Computed values

compound, symmetry, method, result
tetragonal Fr2Rb5O2Br3, #139, r2SCAN+rVV10 shifted to the HSE06 gap, ordinary-ray index of refraction at a wavelength of 589 nm 1.70; nc(589 nm) 1.88
hexagonal KSnAs, #186, r2SCAN+rVV10 shifted to the HSE06 gap, ordinary-ray index of refraction at a wavelength of 589 nm 4.02; nc(589 nm) 2.99
rhombohedral NbHTeSe, #160, r2SCAN+rVV10 shifted to the HSE06 gap, ordinary-ray index of refraction at a wavelength of 589 nm 4.34; nc(589 nm) 3.74
monoclinic Ba3NF3, #11, r2SCAN shifted to the HSE06 gap, principal refractive index at 589 nm (axis inclined 33° to c) 2.00; real part of the refractive index at 589 nm with the electric field 45° off the a axis 2.02; refractive index along the b axis at 589 nm 2.05